BaB6 (Pm-3m) by TPSS -> theoretical ε(lowest unoccupied) − ε(highest occupied) 0.000 eV
(110)-oriented tetragonal Ir3HfSc2 surface (P4/mmm), thickness t = 4.4 Å by vdW-DF-cx (remark: doubtful: it includes the strain energy of another functional's geometry) -> surface energy per unit area 2.22 J/m²
(11-20)-oriented rhombohedral ReCsCl6 surface (R-3), thickness t = 4.7 Å by r2SCAN -> E_vac − E_VBM 6.53 eV
hexagonal AlGaSc4N2 (P-6m2) by r2SCAN -> DOS within ~0.2 eV of E_F 0.522 states/eV per atom
monoclinic Al7InP4As4 (Pm), neutral As-on-Al antisite (AsAl) (site 7 of 7), cell size N_atoms = 32 by r2SCAN -> mean radial shift ⟨Δr⟩ of the defect's first neighbours (negative if inward) 0.127 Å, maximum displacement of a host atom from its unrelaxed position 0.153 Å
2H-MoS2 (P63/mmc), Cu substituting for Mo, 25% Cu by rVV10 (remark: doubtful) -> M_tot per cell 0.157 μB, largest local spin magnetic moment μ_spin 0.044 μB
monoclinic Mo5Nb6Ge (C2/m), substitutional W impurity at the Mo site (WMo) (site 3 of 3), 1 out of 10 by r2SCAN+rVV10+SOC -> substitutional energy 0.29 eV
rhombohedral Cu6Pt (R-3m) by HISS -> DOS within ~0.4 eV of E_F 0.211 states/eV per atom
tetragonal Bi5AuCa8 (I-4) by PBEsol -> unit-cell edge length a 9.473 Å, unit-cell parameter c 9.494 Å
trigonal NiAl8MoTiTa (P3m1) by PET-OMat-S (machine-learned potential) -> isotropic shear modulus μ (Hill approximation) 73.75 GPa, isotropic Young's modulus in the Voigt–Reuss–Hill (VRH) scheme 185.7 GPa, elastic modulus C11 236.0 GPa, elastic modulus C12 63.06 GPa, elastic modulus C13 77.23 GPa, elastic modulus C33 250.9 GPa
cubic TiSrO3 (Pm-3m) by PBEsol -> longitudinal wave speed c_L in a polycrystal 8.149 km s⁻¹, transverse sound velocity v_t of the polycrystalline aggregate 4.774 km s⁻¹, Debye temperature (elastic) 692.3 K [experiment: longitudinal speed of sound = 8.029 km/s (perovskite, 298 K, Hill average of single-crystal elastic constants, ultrasonic pulse), transverse speed of sound = 4.77 km/s (perovskite, isotropic aggregate), Debye temperature = 490 K]
Sc3Rh4Ga (R-3m), Cd substituting for Ga, 1 in 4 by TASK -> DOS within ~0.4 eV of E_F 0.277 states/eV per atom
triclinic AgGeSiP3 (P1) by PBEsol -> atomic volume 19.8 Å³/atom
monoclinic Zn2HgMgSeS3 (Cm) by SevenNet-l3i5 (machine-learned potential) -> atomic volume 23.4 Å³/atom
tetragonal Al5PSb4 (I-4) by LDA (remark: doubtful) -> effective mass of electrons 0.34 mₑ
triclinic V2SrP4O14 (P-1), substitutional As impurity at the P site (As_P) (site 1 of 2), 1 out of 8 by PBEsol (remark: doubtful) -> substitutional energy 4.00 eV
CGeSi3 (Imm2) by LAK -> DOS within ~0.4 eV of E_F 0.045 states/eV per atom
tetragonal Sn4PtIr3La2 (P-4m2), neutral Pt self-interstitial (Pt_i), 30-atom cell, chemical potentials of the pure elements by MS-PBEl (remark: doubtful: it includes the strain energy of another functional's geometry) -> formation enthalpy 0.40 eV
(010)-oriented monoclinic Ge2Si5C surface (Cm), thickness t = 7.3 Å by PBEsol -> E_vac − E_VBM 4.74 eV
rhombohedral Ga4N3P (R3m) by HSE06 -> DOS within ~0.4 eV of E_F 0.037 states/eV per atom
(10-10)-oriented hexagonal Co2Sc surface (P63/mmc), thickness t = 8.2 Å by PBEsol -> workfunction 3.43 eV
(10-10)-oriented trigonal IrNaRb2Br6 surface (P-3m1), thickness t = 12.7 Å by PBEsol -> E_vac − E_VBM 4.81 eV
(001)-oriented monoclinic Cu8AgPt3 surface (C2/m), thickness t = 19.2 Å by vdW-DF2 (remark: doubtful: the cells may differ in a second way, such as a distortion that only some of them made, so their differences needn't come from the stated change) -> workfunction 5.25 eV
tetragonal Ag2Gd (I4/mmm), substitutional Zr impurity at the Gd site (ZrGd), 1 out of 9 by PBEsol -> DOS within ~0.4 eV of E_F 1.019 states/eV per atom, spin polarization around the Fermi energy -54.18 %, M_tot per cell 57 μB, largest local spin magnetic moment μ_spin 7.023 μB